Computed values

Task: estimate the HSE result for PdAg2GaF6 in P-1, #2.
Answer: average DOS within approximately ±0.2 eV of the Fermi level 0.367 states/eV per atom

Q: What does r²SCAN-L give for Ti_Ta in 1T-TaS2 in P-3m1, #164 (1 out of 9) (remark: doubtful: it includes the strain energy of another functional's geometry)?
A: The energy of substitution is -1.1 eV.

Q: What does r²SCAN give for neutral Co_i in Co9Se8 in I4/mmm, #139 (simulation box of 34 atoms) (remark: doubtful)?
A: The average DOS within approximately ±0.4 eV of the Fermi level is 0.478 states/eV per atom, the spin polarisation of the electronic states near the Fermi level is 9.61 %, the total spin moment per cell is 0.233 μ_B and the largest on-site spin moment is 1.517 μ_B.

Q: What does GGA-PBEsol give for Fe8Al2Si(100) in C2/m, #12 (film thickness 10.0 Å)?
A: The workfunction is 4.1 eV.

Task: estimate the TASK result for A15 Mo3Ge in Pm-3n, #223.
Answer: average DOS within approximately ±0.4 eV of the Fermi level 0.460 states/eV per atom

Task: estimate the optB88-vdW result for Zr4Ru in I4/m, #87 (remark: doubtful: it includes the strain energy of another functional's geometry).
Answer: heat of formation -0.3 eV atom⁻¹

Q: What does optPBE-vdW give for U2Co2Sn(100) in P4/mbm, #127 (film thickness 7.2 Å)?
A: The workfunction is 3.3 eV.

Q: What does GGA-PBEsol give for ordered CuAl0.75Ga0.25Te2 in C2, #5?
A: The effective mass of electrons is 0.11 m_e.

Q: What does HSE give for In4AlAs3Sb2 in R3m (remark: doubtful: it includes the strain energy of another functional's geometry)?
A: The heat of formation is -0.3 eV atom⁻¹.

Q: What does GGA-PBEsol give for Mn_Fe in UFe2Si2 in I4/mmm, #139 (1 out of 10)?
A: The energy of substitution is 0.4 eV.

Task: estimate the GGA-PBEsol result for KRbLi2Te2 in P4mm.
Answer: Debye characteristic temperature from elastic data 191.0 K

Task: estimate the HSE result for Ca2RuGa in R3m, #160.
Answer: mean atomic volume 29 Å³ per atom